With r²SCAN+rVV10, we obtain for a neutral H interstitial in NiBi2PtO6 in R3 (30-atom cell, from the pure elements) (remark: doubtful: it includes the strain energy of another functional's geometry) a defect formation energy of 0.62 eV.
Calculations on the neutral germanium vacancy (next to 5 Ge, 4 Hf and 1 Ta) in Hf<sub>2</sub>TaGe<sub>6</sub> in C222 (36-atom supercell, elemental reference states) with PBEsol yield a defect formation energy of 2.46 eV.
With LDA, we obtain for the neutral sulfur vacancy (site 4 of 7) in W<sub>3</sub>VS<sub>7</sub>Se in Pm (24-atom supercell, elemental reference states) (remark: doubtful: it includes the strain energy of another functional's geometry) a defect formation energy of 3.62 eV.
Calculations on a neutral chromium-on-scandium antisite in ScIn<sub>2</sub>CrS<sub>6</sub> in R3 (40-atom supercell, elemental reference states) with PBEsol yield a defect formation energy of 3.39 eV.
With PBEsol, we obtain for a neutral silver-on-copper antisite (next to 12 Cu) in Ag<sub>4</sub>Cu<sub>3</sub> in R-3m (28-atom supercell, Ag-rich conditions) a defect formation energy of 0.18 eV.
With PBEsol, we obtain for a neutral germanium-on-lithium antisite in Li<sub>2</sub>PbGeSe<sub>4</sub> in I-42m (32-atom supercell, elemental reference states) a defect formation energy of 2.92 eV.
Calculations on neutral interstitial copper in K<sub>4</sub>AuCuAs<sub>2</sub> in C2/m (32-atom supercell, elemental reference states) with r²SCAN-L (remark: doubtful: it includes the strain energy of another functional's geometry) yield a defect formation energy of 2.11 eV.
With PBEsol, we obtain for a neutral silicon-on-copper antisite in BaCaCu<sub>2</sub>Si<sub>2</sub> in P-3m1 (24-atom supercell, elemental reference states) a defect formation energy of -1.03 eV.
With PBEsol, we obtain for the neutral gold vacancy (12-fold site) in Au<sub>6</sub>Cu in P4/mmm (28-atom supercell, Cu-rich conditions) a defect formation energy of 0.73 eV.
With r²SCAN+SOC, we obtain for neutral interstitial nitrogen in Ta<sub>4</sub>Al<sub>3</sub> in P6/mmm (28-atom supercell, Al-rich conditions) (remark: doubtful: it includes the strain energy of another functional's geometry) a defect formation energy of -0.75 eV.
Calculations on a neutral phosphorus-on-tantalum antisite (site 1 of 3) in Ta<sub>3</sub>Nb<sub>3</sub>AsP<sub>5</sub> in Cm (36-atom supercell, elemental reference states) with MS-B86bl (remark: doubtful: it includes the strain energy of another functional's geometry) yield a defect formation energy of 4.08 eV.
With HSE06, we obtain for a neutral tantalum-on-cobalt antisite in TaCo in P6<sub>3</sub>/mmc (36-atom supercell, Co-rich conditions) (remark: doubtful: it includes the strain energy of another functional's geometry) a defect formation energy of -0.28 eV.
With TM, we obtain for the neutral gold vacancy in Ca<sub>3</sub>Pd<sub>2</sub>Au in Cmmm (24-atom supercell, elemental reference states) (remark: doubtful: it includes the strain energy of another functional's geometry) a defect formation energy of 1.34 eV.
Calculations on a neutral Ar interstitial in Ba4LaSn3O12 in Im-3m (40-atom cell, from the pure elements) with HSE06 (remark: doubtful: it includes the strain energy of another functional's geometry) yield a defect formation energy of 4.97 eV.
Calculations on the neutral palladium vacancy in PdIn<sub>2</sub> in I4/mcm (24-atom supercell, Pd-rich conditions) with HSE06 (remark: doubtful: it includes the strain energy of another functional's geometry) yield a defect formation energy of 1.93 eV.
Calculations on a neutral N interstitial in Mo3MnGa2C2 in P3m1 (32-atom cell, from the pure elements) with BEEF-vdW (remark: doubtful: it includes the strain energy of another functional's geometry) yield a defect formation energy of 1.11 eV.
With HSE06, we obtain for the neutral yttrium vacancy in YSc<sub>7</sub> in Fm-3m (32-atom supercell, Y-rich conditions) (remark: doubtful: it includes the strain energy of another functional's geometry) a defect formation energy of 1.96 eV.
Calculations on a neutral Pt vacancy (site 1 of 3) in Ca2Pt4AuSn3 in P-4m2 (30-atom cell, from the pure elements) with optB88-vdW (remark: doubtful: it includes the strain energy of another functional's geometry) yield a defect formation energy of 0.92 eV.
With SevenNet-0 (machine-learned potential), we obtain for a neutral gallium-on-aluminum antisite (site 1 of 4) in Ga<sub>3</sub>Al<sub>4</sub>As<sub>6</sub>Sb in Imm2 (28-atom supercell, elemental reference states) a defect formation energy of 0.28 eV.
Calculations on neutral interstitial fluorine in CaCuO<sub>2</sub> in P4/mmm (32-atom supercell, elemental reference states) with HSE06 (remark: doubtful: it includes the strain energy of another functional's geometry) yield a defect formation energy of -0.97 eV.
With PBEsol, we obtain for the neutral zirconium vacancy in Zr<sub>2</sub>Ru<sub>3</sub>In in P4/mmm (24-atom supercell, elemental reference states) a defect formation energy of 5.50 eV.
Calculations on a neutral silver-on-calcium antisite in CaAgF<sub>3</sub> in R3c (30-atom supercell, elemental reference states) with HSE06 (remark: doubtful: it includes the strain energy of another functional's geometry) yield a defect formation energy of 8.71 eV.
Calculations on a neutral iron-on-palladium antisite (next to 4 Fe, 3 Ni, 3 Pd and 2 Pt) in Fe<sub>3</sub>PtPd<sub>3</sub>Ni<sub>5</sub> in Pm (24-atom supercell, elemental reference states) with MACE-MPA-0 (machine-learned potential) yield a defect formation energy of 0.14 eV.
Calculations on neutral interstitial nitrogen in Hf<sub>4</sub>O in R-3 (30-atom supercell, O-rich conditions) with r²SCAN (remark: doubtful) yield a defect formation energy of -3.99 eV.
Calculations on a neutral selenium-on-tellurium antisite (site 2 of 2) in Pb<sub>7</sub>S<sub>2</sub>Se<sub>2</sub>Te<sub>3</sub> in P-1 (28-atom supercell, elemental reference states) with PBEsol yield a defect formation energy of -0.32 eV.
Calculations on the neutral platinum vacancy (site 2 of 4) in Ca<sub>2</sub>ScPt<sub>7</sub>P<sub>3</sub> in I-4m2 (26-atom supercell, elemental reference states) with r²SCAN yield a defect formation energy of 1.80 eV.
With HSE06, we obtain for the neutral copper vacancy in KThCuS<sub>3</sub> in Cmcm (36-atom supercell, elemental reference states) (remark: doubtful: it includes the strain energy of another functional's geometry) a defect formation energy of 2.14 eV.
Calculations on the neutral magnesium vacancy in MgMnSi in P4/nmm (24-atom supercell, elemental reference states) with PBEsol yield a defect formation energy of 2.11 eV.
With r²SCAN, we obtain for the neutral selenium vacancy (next to 3 V) in PtV<sub>2</sub>Se<sub>6</sub> in C2/m (27-atom supercell, elemental reference states) (remark: doubtful: it includes the strain energy of another functional's geometry) a defect formation energy of 1.20 eV.
With PET-OMat-S (machine-learned potential), we obtain for a neutral ruthenium-on-aluminum antisite (site 1 of 2) in Ti<sub>5</sub>Ru<sub>8</sub>Al<sub>3</sub> in P2/m (32-atom supercell, elemental reference states) a defect formation energy of 2.46 eV.
Calculations on the neutral palladium vacancy (next to 1 Al, 6 Pd and 7 Sc) in Sc<sub>2</sub>Pd<sub>3</sub>Al in P-3m1 (48-atom supercell, elemental reference states) with HSE06 (remark: doubtful: it includes the strain energy of another functional's geometry) yield a defect formation energy of 2.25 eV.
With WC, we obtain for neutral interstitial copper in LaSc<sub>3</sub>O<sub>6</sub> in R3 (40-atom supercell, elemental reference states) (remark: doubtful: it includes the strain energy of another functional's geometry) a defect formation energy of 4.26 eV.